DFT results

With LAK with a full core hole on r²SCAN geometries, we obtain for an O atom (neighbours Zn at 2.00 Å (which has 4 O), Zn at 2.00 Å (4 O), Zn at 2.06 Å (4 O), Zn at 2.15 Å (4 O), Zn at 2.31 Å (4 O)) in underdense amorphous InGaZnO4 of density 5.53 g/cm³ (pristine structure from quench run 4, 1 eV line broadening, absolute energy scale set by the measured peak of ZnO) (remark: not checked against measurements; a learned potential made the glass) a cross section at the 1st of 3 maxima in the O K-edge NEXAFS spectrum of 1.26 Mb, an O K-edge XANES peak height (absolute cross section, 2nd of 3 peaks) of 0.99 Mb and an O K-edge XAS peak height (absolute cross section, 3rd of 3 peaks) of 0.65 Mb.